Computed values

- CaO: HSE06 theoretical Eg^dir 5.73 eV [measured: smallest direct gap 6.88 eV (NaCl type, single crystal, 2 K, direct gap at X point)]
- Tl2SeS in #69, temperature: 600, bands: hse06, carriers: holes, doping: 19: perturbation theory (r2SCAN) high-frequency dielectric constant used as input to AMSET 9.5